DFT results

Calculations on a (100)-oriented In4SbTe3 surface (I4/mmm) with r2SCAN+rVV10 yield a surface energy σ of 0.40 J/m^2.